First-principles data

YScPt2Ga4 in Amm2
functional: DFT (r2SCAN)
cell volume per atom: 17.6 Å³ per atom

PtGeSe in No. 14
functional: DFT (r2SCAN)
imaginary part of the interband dielectric function at 3 eV: 22
imaginary part of the interband dielectric function at 5 eV: 9.3

YAuZn intermetallic in No. 194
functional: DFT (r2SCAN)
unscreened Drude plasma frequency ħω_p: 5.03 eV
smallest principal Drude plasma energy ħω_p: 4.85 eV
first (lowest) plasmon energy: 12.65 eV
−ε′/ε″ (633 nm): 0.62
αs (opaque sample): 35 %
VLT (10 nm film): 40 %

TiTaW3 in Cm
functional: DFT (r2SCAN)
DOS at the Fermi level: 0.76 per eV per atom

ZnInMoF6 (zinc indium molybdenum fluoride) in No. 149
functional: r2SCAN+U shifted to the HSE06 gap
lowest photon energy with direct absorption coefficient α_dir ≥ 1 μm⁻¹: 4.06 eV
computed offset of the absorption onset above the band gap: 0.17 eV
lowest photon energy with direct absorption coefficient α_dir ≥ 10 μm⁻¹: 4.39 eV
α at 589 nm (direct transitions only): 0.00 per μm
ideal solar conversion efficiency of a 0.5 micron thick PV cell without phonon-assisted absorption: 0.0 %

NaMgAs (sodium magnesium arsenide) in No. 129
functional: DFT (r2SCAN)
number of 4s electrons per arsenic atom in filled states: 1.8
occupied As 4s band centre relative to the VBM: -9.74 eV
number of 4p electrons per arsenic atom in filled states: 4.9
occupied As 4p band centre relative to the VBM: -1.56 eV

La4RhIrTe2 in P2/m
functional: r2SCAN+rVV10
remark: metallic, and in good metals electrons carry most of the heat
ratio of bulk to shear moduli (K/G): 2.35
longitudinal wave velocity: 3.72 km/s
speed of sound (transverse waves): 1.94 km/s
mean sound velocity vm: 2.17 km/s
characteristic Debye temperature Θ: 208 K
κ_min: 0.44 W/mK

CaAl12 intermetallic in No. 139
functional: DFT (r2SCAN)
number of 3p electrons per aluminum atom in filled states: 2.1
barycentre of the filled part of the Al 3p band referenced to the Fermi energy: -4.20 eV

cubic antiperovskite Sr3SiO in No. 221
functional: r2SCAN+rVV10
bulk modulus B0: 54 GPa

KTcCl3 in C2/c
functional: r2SCAN+rVV10 shifted to the HSE06 gap
static refractive index n(0): 1.98
high-frequency relative permittivity: 3.91
refractive index at 589 nm: 2.04
long-wavelength refractive-index anisotropy: 0.228
Δn(589 nm): 0.279
Abbe value: 19

Y2Pt2Au in P4/mbm
functional: DFT (r2SCAN)
cell volume per atom: 21.2 Å³ per atom

Y4CoTe in Pnma
functional: DFT (r2SCAN)
cell volume per atom: 26.3 Å³ per atom